Computed values

According to transition-state theory on HSE06-D3(BJ)//r²SCAN+rVV10, the reaction C2H5O* + H2 → EtOH + H* at a full inhibitor layer of ethanol (bound by EtOH + OH* → C2H5O* + H2O; 5.7 per nm²) on wz-CoO(0001) with 5.7 bridging OH nm⁻², as a model of the native oxide on cobalt (in-plane cell area 1.40 nm², pressure of the gas 10 Pa) (remark: r2SCAN+rVV10 missed its lab check on layers' densities and losses; the reference surface relaxed to a lower form) has a base-10 logarithm of the reverse rate coefficient in s⁻¹ at 250 °C of 11.0, an Arrhenius activation energy for desorption of the gaseous product at 250 °C of 0.79 eV, a log10 of the desorption rate constant of the gaseous product in s⁻¹ at 250 °C of 10.1 and a base-10 logarithm of the reactive sticking coefficient, 250 °C of -9.3.

At the transition-state theory on HSE06-D3(BJ)//r²SCAN+rVV10 level, the reaction O-H* + Hf(NMe2)4 → O-Hf(NMe2)3* + HNMe2 (Hf(NMe2)4 = tetrakis(dimethylamido)hafnium) at a full inhibitor layer of aniline (bound by aniline + OH* → C6H6N* + H2O; 4.6 per nm²), less one molecule per cell, on hydroxylated monoclinic HfO2(-111), with 2.3 terminal OH and 2.3 bridging OH per nm² (1.31 nm² cell, gas at 10 Pa) (remark: not checked against measurements; a higher saddle may lie on the way; from a constrained structure, not a true saddle; with estimated vibrations) shows a log10 of the net rate per site in s⁻¹ at 150 °C, ignoring competing reactions of -44.3, a log10 of the net rate per site in s⁻¹ at 250 °C, ignoring competing reactions of -37.5 and a log10 of the net rate per site in s⁻¹ at 350 °C, ignoring competing reactions of -32.9.

According to transition-state theory on HSE06-D3(BJ)//r²SCAN+rVV10, the reaction Ge-H* + MoOCl4 → Ge-(MoOCl4·H)* on H-terminated Ge(100)-(2×1), one H per surface dimer atom (in-plane cell area 1.28 nm², pressure of the gas 10 Pa) (remark: r2SCAN+rVV10 missed its lab check on sticking probabilities; a higher saddle may lie on the way; an electron probably moves on adsorption; its electronic state is in doubt; the product can fall back, so it assumes a further step that takes 1 s; with estimated vibrations) has a log10 of the net rate per site in s⁻¹ at 150 °C, ignoring competing reactions of -9.2, a log10 of the net rate per site in s⁻¹ at 250 °C, ignoring competing reactions of -9.2, a log10 of the net rate per site in s⁻¹ at 350 °C, ignoring competing reactions of -9.9 and a log10 of the net rate per site in s⁻¹ at 450 °C, ignoring competing reactions of -10.3.

At the rev-vdW-DF2//r²SCAN+rVV10 level, the reaction [C5H14NSi]* + HfCl4 → Cl* + [C5H14NSi]HfCl3* at a full inhibitor layer of (dimethylamino)trimethylsilane (bound by SiMe3(NMe2) → SiC5H14N* + ½ H2; 1.9 per nm²) on clean Cu(110) (simulation cell cross-section 1.08 nm²) (remark: not checked against measurements; from a constrained structure, not a true saddle; the top may be a constrained point on the way into the layer) shows a transition-state energy relative to the separated reactants of -0.37 eV.

At the transition-state theory on rev-vdW-DF2//r²SCAN+rVV10 level, the reaction C2H3O2* + HCl → AcOH + Cl* at a full inhibitor layer of acetic acid (bound by AcOH + OH* → C2H3O2* + H2O; 0.7 per nm²) on model SiOCH: methylated a-SiO2, 2.8 Si-CH3 nm⁻², 1.4 OH nm⁻² (in-plane cell area 1.45 nm², pressure of the gas 10 Pa) (remark: r2SCAN+rVV10 missed its lab check on layers' densities and losses; a higher saddle may lie on the way; one patch of a glass that a learned potential made; the saddle covers only part of the step; the slab may have a lower form) shows a log10 of the net rate per site in s⁻¹ at 150 °C, ignoring competing reactions of -4.7, a log10 of the net rate per site in s⁻¹ at 250 °C, ignoring competing reactions of -3.8, a log10 of the net rate per site in s⁻¹ at 350 °C, ignoring competing reactions of -3.1 and a log10 of the net rate per site in s⁻¹ at 450 °C, ignoring competing reactions of -2.6.

At the rev-vdW-DF2//r²SCAN+rVV10 level, the reaction N-H* + RuCp2 → N-Ru(C5H5)* + CpH (RuCp2 = bis(cyclopentadienyl)ruthenium) on NH2/OH/NH-terminated amorphous Si2N2O (1.7, 3.4 and 3.4 groups/nm², respectively) (simulation cell cross-section 1.18 nm²) (remark: r2SCAN+rVV10 missed its lab check on barriers; its edge-sharing tetrahedra may be unusually reactive; one patch of a glass that a learned potential made; the slab has a lower form) shows a transition-state energy relative to the adsorbed state of 2.29 eV and a transition-state energy relative to the separated reactants of 1.61 eV.

According to transition-state theory on HSE06-D3(BJ)//r²SCAN+rVV10, the reaction O-H* + MoCl5 → O-MoCl4* + HCl at a full inhibitor layer of FC6H4NH2 (bound by FC6H4NH2 + OH* → C6H5NF* + H2O; 3.6 per nm²), less one molecule per cell, on amorphous Al2O3 surface with an OH density of 7.2 nm⁻² (in-plane cell area 1.11 nm², pressure of the gas 10 Pa) (remark: not checked against measurements; one patch of a glass that a learned potential made; other bonds change too; the slab has a lower form; with estimated vibrations) has a base-10 logarithm of the reverse rate coefficient in s⁻¹ at 400 °C of 11.4.

According to transition-state theory on rev-vdW-DF2//r²SCAN+rVV10, bis(cyclopentadienyl)dihydridomolybdenum adsorbed on a full inhibitor layer of acetic acid (bound by AcOH → C2H3O* + O* + ½ H2; 3.9 per nm²) on clean Mo(110) (simulation cell cross-section 1.54 nm²) (remark: not checked against measurements; with estimated vibrations) has an Arrhenius Ea for molecular desorption at 250 °C of 0.59 eV, a log10 of the rate constant for non-dissociative desorption in s⁻¹ at 150 °C of 10.0, a log10 of the rate constant for non-dissociative desorption in s⁻¹ at 250 °C of 11.3 and a log10 of the rate constant for non-dissociative desorption in s⁻¹ at 350 °C of 12.2.